1. bare W(110), reaction Hf(NMe2)4 → C8H23HfN4* + H* (by C-H scission; Hf(NMe2)4 = tetrakis(dimethylamido)hafnium) at a full inhibitor layer of pinacolborane (bound by HBpin → BC6H12O2* + ½ H2; 2.7 per nm²), less one molecule per cell,, 1.48 nm² cell, gas at 10 Pa: transition-state theory on optB88-vdW//r²SCAN+rVV10 (remark: not checked against measurements; with estimated vibrations) Arrhenius Ea of the reaction from the adsorbed state at 250 °C 0.65 eV, log10 k_fwd (k_fwd in s⁻¹, adsorbed reactant) at 250 °C 2.3, log10 of the reactive sticking coefficient at 250 °C -4.7
2. pristine (100) surface of TiN, reaction [C4H9S]* + CCTBA → [C4H9S]Co2(CO)5(C6H10)* + CO (CCTBA = dicobalt hexacarbonyl tert-butylacetylene) at a full inhibitor layer of butanethiol (bound by BuSH → C4H9S* + ½ H2; 5.6 per nm²), less one molecule per cell,, lateral cell area 1.78 nm², under 10 Pa of gas: transition-state theory on optB88-vdW//r²SCAN+rVV10 (remark: not checked against measurements; a structure isn't fully relaxed; from a constrained structure, not a true saddle; its electronic state is in doubt; the reference layer relaxed to a lower form; with estimated vibrations) Arrhenius Ea of the reaction from the adsorbed state at 250 °C 4.50 eV, log10 k_fwd (k_fwd in s⁻¹, adsorbed reactant) at 250 °C -30.4
3. Co native oxide surface model: wurtzite CoO(0001), 5.7 OH/nm², all bridging, reaction Ru(acac)2(CO)2 → Ru(acac)(CO)2* + acac* (Ru(acac)2(CO)2 = bis(acetylacetonato)dicarbonylruthenium), lateral cell area 1.40 nm², under 10 Pa of gas: transition-state theory on r²SCAN+rVV10 (remark: this method missed its lab check on sticking probabilities; a lower path may exist; a lower, reacted state exists) Arrhenius Ea of the reaction from the adsorbed state at 250 °C 1.09 eV, log10 of the prefactor of the reaction from the adsorbed state in s⁻¹ at 250 °C 11.6, log10 k_fwd (k_fwd in s⁻¹, adsorbed reactant) at 250 °C 1.1, log10 of the reverse rate constant in s⁻¹ at 250 °C -2.2, log10(forward TOF / s⁻¹) at 250 °C, without the back reaction -4.4
4. clean Ru(0001) surface, reaction Ta(NtBu)(NMe2)3 → C10H26N4Ta* + H* (by C-H scission; Ta(NtBu)(NMe2)3 = (tert-butylimido)tris(dimethylamido)tantalum) at a full inhibitor layer of butanethiol (bound by BuSH → C4H9S* + ½ H2; 5.7 per nm²), less one molecule per cell,, lateral cell area 1.57 nm², under 10 Pa of gas: transition-state theory on optB88-vdW//r²SCAN+rVV10 (remark: not checked against measurements; an unconfirmed saddle; with estimated vibrations) Arrhenius Ea of the reaction from the adsorbed state at 250 °C 2.24 eV, log10 k_fwd (k_fwd in s⁻¹, adsorbed reactant) at 250 °C -12.8, log10 of the reverse rate constant in s⁻¹ at 250 °C 8.6, log10 of the reactive sticking coefficient at 250 °C -23.7
5. clean Cu(111) surface, reaction Ru(EtCp)2 → C14H17Ru* + H* (by C-H scission; Ru(EtCp)2 = bis(ethylcyclopentadienyl)ruthenium) at a full inhibitor layer of 1,2,4-triazole (bound by triazole → C2H2N3* + ½ H2; 5.4 per nm²), less one molecule per cell,, lateral cell area 1.48 nm², under 10 Pa of gas: transition-state theory on optB88-vdW//r²SCAN+rVV10 (remark: not checked against measurements; an unconfirmed saddle; the inhibitors move aside, over an unknown barrier; with estimated vibrations) Arrhenius Ea of the reaction from the adsorbed state at 250 °C 2.10 eV, log10 k_fwd (k_fwd in s⁻¹, adsorbed reactant) at 250 °C -6.4, log10 of the reverse rate constant in s⁻¹ at 250 °C 8.1, log10 of the reactive sticking coefficient at 250 °C -16.6
6. m-HfO2(-111) with surface hydroxyls present as bridging OH (2.3 nm⁻²) and terminal OH (2.3 nm⁻²), reaction O-[C3H9Si]* + Ru(EtCp)2 → O-Ru(EtCp)* + [C3H9Si]EtCp (Ru(EtCp)2 = bis(ethylcyclopentadienyl)ruthenium) at a full inhibitor layer of (dimethylamino)trimethylsilane (bound by SiMe3(NMe2) + H* → SiC3H9* + C2H7N; 3.1 per nm²), lateral cell area 1.31 nm², under 10 Pa of gas: transition-state theory on HSE06-D3(BJ)//r²SCAN+rVV10 (remark: not checked against measurements; crowded by its periodic images; from a constrained structure, not a true saddle; with estimated vibrations) Arrhenius Ea of the reaction from the adsorbed state at 250 °C 6.15 eV, log10 k_fwd (k_fwd in s⁻¹, adsorbed reactant) at 250 °C -46.1
7. amorphous WO3, OH coverage 4.1 nm⁻² (native WOx model), reaction O-H* + HfCl4 → O-HfCl3* + HCl at a full inhibitor layer of 3-hexyne (bound by hexyne + H* → C6H11*; 2.7 per nm²), lateral cell area 1.46 nm², under 10 Pa of gas: transition-state theory on HSE06-D3(BJ)//r²SCAN+rVV10 (remark: not checked against measurements; from a constrained structure, not a true saddle; one patch of a glass that a learned potential made; the products lie above the transition state; with estimated vibrations) Arrhenius Ea of the reaction from the adsorbed state at 250 °C 1.20 eV, log10 k_fwd (k_fwd in s⁻¹, adsorbed reactant) at 250 °C 1.5, log10 of the reactive sticking coefficient at 250 °C -10.8
8. amorphous MoO3, OH coverage 4.1 nm⁻² (native MoOx model), reaction O-H* + Ru(EtCp)2 → O-Ru(EtCp)* + EtCpH (Ru(EtCp)2 = bis(ethylcyclopentadienyl)ruthenium) at a full inhibitor layer of aniline (bound by aniline + OH* → C6H6N* + H2O; 2.7 per nm²), less one molecule per cell,, lateral cell area 1.46 nm², under 10 Pa of gas: transition-state theory on rev-vdW-DF2//r²SCAN+rVV10 (remark: not checked against measurements; an unconfirmed saddle; one patch of a glass that a learned potential made; with estimated vibrations) Arrhenius Ea of the reaction from the adsorbed state at 250 °C 0.25 eV, log10 k_fwd (k_fwd in s⁻¹, adsorbed reactant) at 250 °C 10.6, log10 of the reactive sticking coefficient at 250 °C -11.4
9. Si(100)-(2×1), with one OH and one H on each dimer, and every OH on the same side of the row, reaction O-H* + MoCl5 → O-MoCl4* + HCl at a full inhibitor layer of (dimethylamino)trimethylsilane (bound by SiMe3(NMe2) + H* → SiC3H9* + C2H7N; 3.4 per nm²), less one molecule per cell,, 1.18 nm² cell, gas at 10 Pa: transition-state theory on optB88-vdW//r²SCAN+rVV10 (remark: not checked against measurements; an electron may have moved between the precursor and the surface; its electronic state is in doubt; with estimated vibrations) Arrhenius Ea of the reaction from the adsorbed state at 400 °C 1.32 eV, log10 k_fwd (k_fwd in s⁻¹, adsorbed reactant) at 400 °C 1.2
10. clean Pt(111) surface, reaction Ru(tmm)(CO)3 → C7H5O3Ru* + H* (by C-H scission; Ru(tmm)(CO)3 = tricarbonyl(trimethylenemethane)ruthenium) at a full inhibitor layer of butanal (bound by butanal → C4H7O* + ½ H2; 5.4 per nm²), lateral cell area 1.67 nm², under 10 Pa of gas: transition-state theory on rev-vdW-DF2//r²SCAN+rVV10 (remark: not checked against measurements; a higher saddle may lie on the way; an unconfirmed saddle; the inhibitors move aside, over an unknown barrier; the reference layer relaxed to a lower form; with estimated vibrations) Arrhenius Ea of the reaction from the adsorbed state at 250 °C 3.35 eV, log10 k_fwd (k_fwd in s⁻¹, adsorbed reactant) at 250 °C -20.5, log10 of the reverse rate constant in s⁻¹ at 250 °C 5.9, log10 of the reactive sticking coefficient at 250 °C -35.9
11. bare noncrystalline Al2O3, reaction HfCl4 → HfCl3* + Cl* at a full inhibitor layer of aniline (bound by aniline → C6H6N* + H*; 2.7 per nm²), less one molecule per cell,, lateral cell area 1.11 nm², under 10 Pa of gas: transition-state theory on ωB97M-V//r²SCAN+rVV10 (remark: not checked against measurements; one patch of a glass that a learned potential made; with estimated vibrations) Arrhenius Ea of the reaction from the adsorbed state at 250 °C 1.04 eV, log10 k_fwd (k_fwd in s⁻¹, adsorbed reactant) at 250 °C 3.1, log10 of the reverse rate constant in s⁻¹ at 250 °C 2.9, log10(forward TOF / s⁻¹) at 250 °C, without the back reaction 3.1
12. amorphous Ta2O5 with 4.7 OH per nm², carrying the product of O-H* + Mo(NtBu)2(NMe2)2 → O-Mo(NtBu)2(NMe2)* + HNMe2, reaction Mo(NtBu)2(NMe2)* + H2 → MoH(NtBu)2* + HNMe2, 1.27 nm² cell, gas at 10 Pa: transition-state theory on ωB97M-V//r²SCAN+rVV10 (remark: not checked against measurements; one patch of a glass that a learned potential made; the reference surface relaxed to a lower form; the slab has a lower form) Arrhenius Ea of the reaction from the adsorbed state at 250 °C 1.21 eV, log10 k_fwd (k_fwd in s⁻¹, adsorbed reactant) at 250 °C -1.5, log10 of the reverse rate constant in s⁻¹ at 250 °C -2.6, Ea for desorption of the gaseous product (Arrhenius, 250 °C) 1.19 eV, log10 of the first-order rate constant for desorption of the gaseous product in s⁻¹ at 250 °C 6.0, log10 of the reactive sticking coefficient at 250 °C -14.4
13. amorphous Si3N4 with 4.3 NH2 and 4.3 NH per nm², carrying the product of N-H* + MoO2(acac)2 → N-MoO2(acac)* + Hacac, reaction MoO2(acac)* + H2 → MoHO2* + Hacac, lateral cell area 2.33 nm², under 10 Pa of gas: transition-state theory on HSE06-D3(BJ)//r²SCAN+rVV10 (remark: not checked against measurements; its edge-sharing tetrahedra may be unusually reactive; one patch of a glass that a learned potential made; the precursor's own reaction is doubtful; the reference surface relaxed to a lower form; the slab has a lower form) Arrhenius Ea of the reaction from the adsorbed state at 250 °C 1.40 eV, log10 k_fwd (k_fwd in s⁻¹, adsorbed reactant) at 250 °C -3.3, log10 of the reverse rate constant in s⁻¹ at 250 °C 9.3, log10 of the reactive sticking coefficient at 250 °C -15.8
14. OH-terminated amorphous SiO2 (4.1 OH nm⁻²), reaction O-H* + AlHMe2 → O-AlHMe* + CH4 (AlHMe2 = hydridodimethylaluminium) at a full inhibitor layer of (dimethylamino)trimethylsilane (bound by SiMe3(NMe2) + H* → SiC3H9* + C2H7N; 2.8 per nm²), lateral cell area 1.45 nm², under 10 Pa of gas: transition-state theory on r²SCAN+rVV10 (remark: not checked against measurements; one patch of a glass that a learned potential made; the slab has a lower form; with estimated vibrations) Arrhenius Ea of the reaction from the adsorbed state at 250 °C 0.84 eV, log10 of the prefactor of the reaction from the adsorbed state in s⁻¹ at 250 °C 13.2, log10 k_fwd (k_fwd in s⁻¹, adsorbed reactant) at 250 °C 5.1, log10 of the reverse rate constant in s⁻¹ at 250 °C -8.2, log10 of the reactive sticking coefficient at 250 °C -7.1
15. Mo(110) with a (2×1) overlayer of 0.5 ML O in threefold hollow sites, reaction [C6H6N]* + MoO2Cl2 → Cl* + [C6H6N]MoO2Cl at a full inhibitor layer of aniline (bound by aniline → C6H6N* + ½ H2; 3.9 per nm²), less one molecule per cell,, lateral cell area 1.82 nm², under 10 Pa of gas: transition-state theory on rev-vdW-DF2//r²SCAN+rVV10 (remark: not checked against measurements; a lower path may exist; from a constrained structure, not a true saddle; the top may be a constrained point on the way into the layer; with estimated vibrations) Arrhenius Ea of the reaction from the adsorbed state at 400 °C 1.49 eV, log10 k_fwd (k_fwd in s⁻¹, adsorbed reactant) at 400 °C 2.4, log10 of the reactive sticking coefficient at 400 °C -3.9
16. wurtzite ZnO(0001) surface hydroxylated with 5.6 OH/nm² at bridging sites, reaction O-H* + RuCp2 → O-Ru(C5H5)* + CpH (RuCp2 = bis(cyclopentadienyl)ruthenium), lateral cell area 1.08 nm², under 10 Pa of gas: transition-state theory on r²SCAN+rVV10 (remark: this method missed its lab check on sticking probabilities; the polar slab has an unscreened field) Arrhenius Ea of the reaction from the adsorbed state at 250 °C 1.67 eV, log10 of the prefactor of the reaction from the adsorbed state in s⁻¹ at 250 °C 11.5, log10 k_fwd (k_fwd in s⁻¹, adsorbed reactant) at 250 °C -4.5, log10 of the reverse rate constant in s⁻¹ at 250 °C 9.3, log10 of the reactive sticking coefficient at 250 °C -14.0
17. bare Si-Co-Si-terminated CoSi2(111) surface, reaction MoCl5 → MoCl4* + Cl* at a full inhibitor layer of (dimethylamino)trimethylsilane (bound by SiMe3(NMe2) → SiC5H14N* + H*; 2.7 per nm²), lateral cell area 1.10 nm², under 10 Pa of gas: transition-state theory on optB88-vdW//r²SCAN+rVV10 (remark: not checked against measurements; from a constrained structure, not a true saddle; includes a rearrangement of the surface; other bonds change too; the adsorbed precursor is ionized, so this holds only at about one per cell; the inhibitors move aside, over an unknown barrier; the top may be a constrained point on the way into the layer; with estimated vibrations) Arrhenius Ea of the reaction from the adsorbed state at 400 °C 0.66 eV, log10 k_fwd (k_fwd in s⁻¹, adsorbed reactant) at 400 °C 6.7, log10(forward TOF / s⁻¹) at 400 °C, without the back reaction 2.3
18. disordered RuO2 layer on Ru(0001), with 3.8 OH per nm² (a model of ruthenium's native oxide), reaction [C6H6N]* + MoCl5 → Cl* + [C6H6N]MoCl4 at a full inhibitor layer of aniline (bound by aniline + OH* → C6H6N* + H2O; 3.8 per nm²), 1.57 nm² cell, gas at 10 Pa: transition-state theory on r²SCAN+rVV10 (remark: not checked against measurements; a structure isn't fully relaxed; from a constrained structure, not a true saddle; one patch of a glass that a learned potential made; the adsorbed precursor is ionized, so this holds only at about one per cell; with estimated vibrations) Arrhenius Ea of the reaction from the adsorbed state at 400 °C 1.10 eV, log10 of the prefactor of the reaction from the adsorbed state in s⁻¹ at 400 °C 11.0, log10 k_fwd (k_fwd in s⁻¹, adsorbed reactant) at 400 °C 2.8
19. adsorbate-free (010) face of NiSi (Miller indices referred to the Pnma cell with b shortest), reaction Ru(tmm)(CO)3 → Ru(tmm)(CO)2* + CO* (Ru(tmm)(CO)3 = tricarbonyl(trimethylenemethane)ruthenium) at a full inhibitor layer of butanethiol (bound by BuSH → C4H9S* + H*; 4.4 per nm²), less one molecule per cell,, lateral cell area 1.13 nm², under 10 Pa of gas: transition-state theory on rev-vdW-DF2//r²SCAN+rVV10 (remark: not checked against measurements; the reference layer relaxed to a lower form; the slab has a lower form; with estimated vibrations) Arrhenius Ea of the reaction from the adsorbed state at 250 °C 2.31 eV, log10 k_fwd (k_fwd in s⁻¹, adsorbed reactant) at 250 °C -11.3, log10 of the reverse rate constant in s⁻¹ at 250 °C -1.2, log10(forward TOF / s⁻¹) at 250 °C, without the back reaction -23.9
20. H/Ge(100)-(2×1) at one H per dimer atom, reaction Ge-H* + Ru(tmm)(CO)3 → Ge-Ru(CO)3(tmm·H)* (Ru(tmm)(CO)3 = tricarbonyl(trimethylenemethane)ruthenium), lateral cell area 1.28 nm², under 10 Pa of gas: transition-state theory on HSE06-D3(BJ)//r²SCAN+rVV10 (remark: r2SCAN+rVV10 missed its lab check on sticking probabilities) Arrhenius Ea of the reaction from the adsorbed state at 250 °C 1.55 eV, log10 k_fwd (k_fwd in s⁻¹, adsorbed reactant) at 250 °C -1.2, log10 of the reverse rate constant in s⁻¹ at 250 °C -7.4, log10 of the reactive sticking coefficient at 250 °C -13.9